Compound & Space group & Case & Theory & Remark & Result & lab value \\
\hline
NbCuAuAgTe4 & P222, no. 16 & - & PET-MAD-S 1.6 (machine-learned potential) & without LO-TO splitting & maximum zone-center phonon frequency (no LO-TO splitting) 240 cm^-1 & - \\
Cd3STe2 & Imm2, no. 44 & - & AM05 & - & formation energy from the elements -0.44 eV atom⁻¹ & - \\
ordered GaP0.75As0.25 & Pmm2, no. 25 & - & r2SCAN & - & density 4.449 g/cm³; avg. NN distance r_NN 2.371 Å; lattice constant a 3.892 Å; cell length b 7.789 Å; cell parameter along the c axis 5.499 Å; average of the 4 shortest interatomic distances from the Ga site 2.384 Å & - \\
Au2Ti & I4/mmm, no. 139 & (100) biaxial strain, ε = +1.2% & mBEEF & - & density of electronic states g(E) within roughly 0.2 eV on either side of the Fermi level 0.455 states/eV per atom; Fermi-surface average of v_F 3.339 10⁵ m/s; spin polarization near the Fermi level 45.31 %; maximum local spin moment 0.485 μ_B & - \\
Nb3WMo4 & P4/mmm & - & PBEsol & - & atomic volume 16.1 Å^3/atom & - \\
Ag2Cu3Ni & P-3m1, no. 164 & under uniaxial strain of +1% in the [0001] direction & r2SCAN & - & lowest optical phonon frequency at Γ (imaginary shown as negative) 45.81 cm^-1 & - \\
H3F2 & P1, no. 1 & under an applied pressure of 3 GPa & LDA & - & atomic volume 7.4 Å^3/atom & - \\
Mg2AsPSe6 & R3 & - & r²SCAN+D3(BJ) & - & atomic volume 24.2 Å^3/atom & - \\
SrNi2As2 & I4/mmm & - & PET-OMat-S (machine-learned potential) & - & formation energy from the elements -0.66 eV atom⁻¹ & - \\
H2HgNCl & Pmma, no. 51 & under uniaxial strain of +1% in the [010] direction & r²SCAN+D3(BJ) & - & calculated direct band gap 3.091 eV & - \\
HfIn2O5 & Cmcm, no. 63 & - & r²SCAN+D3(BJ)-ATM & - & direction-averaged hole mass m_h (harmonic mean) 1.499 mₑ & - \\
Y2BiO2 & I4/mmm & +1.5% uniaxial strain along [100] & PET-OMat-S (machine-learned potential) & without LO-TO splitting & maximum zone-center phonon frequency (no LO-TO splitting) 516 cm^-1 & - \\
AuPAs & P3m1, no. 156 & - & r2SCAN & - & atomic volume 17.9 Å^3/atom & - \\
zinc silicate-II & - & - & r2SCAN & - & mean phonon thermal conductivity κ_ph at a temperature of 300 K 10.49 W/mK; lattice thermal conductivity κ_⊥ (normal to c) at room temperature 10.17 W/mK; c-axis κ_lat at room temperature 11.14 W/mK; average lattice thermal conductivity of the isotopically pure crystal at room temperature 10.76 W/mK & - \\
ilmenite-type magnesium metastannate & R-3, no. 148 & - & PBEsol & without LO-TO splitting & maximum zone-center phonon frequency (no LO-TO splitting) 615 cm^-1 & - \\
Pb3MgS3Se & R3m, no. 160 & - & PET-MAD-S 1.6 (machine-learned potential) & - & single-crystal elastic constant C44 40.23 GPa; Poisson's ratio ν_H in the Hill approximation 0.294; longitudinal wave velocity of the polycrystalline aggregate 3.739 km s⁻¹; transverse wave speed c_T in a polycrystalline solid 2.020 km s⁻¹; Debye temperature Θ_D from the average sound velocity 229.4 K & - \\
cadmium silicon phosphide chalcopyrite & - & (001) biaxial strain, ε = -1% & HSE06 & - & calculated direct band gap 2.136 eV & unstrained CdSiP2 (chalcopyrite, I-42d): smallest direct gap = 2.71 eV (90 K, thermoreflectance) \\
AlGaInP3 & C2221, no. 20 & - & r²SCAN+D4 & doubtful: it includes the strain energy of another functional's geometry & formation energy from the elements -0.53 eV atom⁻¹ & - \\
AlNiAuTi & F-43m, no. 216 & - & optB88-vdW & - & density of electronic states g(E) within roughly 0.2 eV on either side of the Fermi level 0.662 states/eV per atom; Fermi-surface average of v_F 3.710 10⁵ m/s & - \\
InAcSrO4 & I4mm, no. 107 & - & AM05 & - & average electron effective mass 0.31 mₑ & - \\
Sc2Ca3O6 & I4/mmm, no. 139 & under an applied pressure of 6 GPa & GW (G0W0@r²SCAN) & - & calculated direct band gap 4.826 eV & - \\
Sc2Sr2O5 & C2/m, no. 12 & - & HISS & - & lowest optical phonon frequency at Γ (imaginary shown as negative) 104.8 cm^-1 & - \\
Cd2SnTl2Te4 & C2/m, no. 12 & - & r2SCAN & - & calculated bandgap 0.77 eV & - \\
CdK4N2 & R-3m, no. 166 & - & r2SCAN & - & average electron effective mass 0.34 mₑ & - \\